First-principles data

Calculations on the Mo/o-Hf₀.₅Zr₀.₅O₂/Mo stack in short circuit ((001)-oriented Pca2_1 film, (110)-oriented metal) (t = 8 cation layers, cation-ordered, Mo (bcc) strained to lattice-match the film, abrupt monodomain model, P = 0 for cubic fluorite, upper interface with La on every outermost cation site and 1/2 V_O per site, P down (away from the upper interface)) with LDA on r2SCAN+rVV10 geometries (remark: not checked against measurements) yield an out-of-plane internal field E_int in the film (positive if parallel to the polarization) of -4.2 MV/cm.

Calculations on the Ru/o-Hf₀.₅Zr₀.₅O₂/Ru stack in short circuit ((111)-oriented Pca2_1 film, (0001)-oriented metal) (6 cation planes thick, ordered alloy, hcp Ru strained to fit the film, abrupt single-domain model, polarization counted from cubic fluorite, with Ta in place of all the outermost cations and 1/2 O added for each outermost cation at its top interface, polarized away from the top interface) with LDA on r2SCAN+rVV10 geometries (remark: not checked against measurements) yield an out-of-plane internal field E_int in the film (positive if parallel to the polarization) of 4.9 MV/cm.

With RPBE on r2SCAN+rVV10 geometries, we obtain for a shorted MIM capacitor with a wurtzite Al₀.₆₇Sc₀.₃₃N(0001) dielectric and Pt(111) electrodes (8 cation planes thick, ordered alloy with zigzag chains of the rarer cation, at -1% biaxial strain, fcc Pt strained to fit the film, abrupt single-domain model) (remark: not checked against measurements) an out-of-plane internal field E_int in the film (positive if parallel to the polarization) of 1.9 MV/cm.

Calculations on a shorted MIM capacitor with a wurtzite Al₀.₆₇Sc₀.₃₃N(0001) dielectric and Al(111) electrodes (single-domain film of 16 cation layers, minority cations ordered in zigzag chains, sharp interfaces, fcc Al electrodes strained to the film lattice) with LDA on r2SCAN+rVV10 geometries (remark: not checked against measurements; an electrode reconstructed) yield an out-of-plane internal field E_int in the film (positive if parallel to the polarization) of 0.4 MV/cm.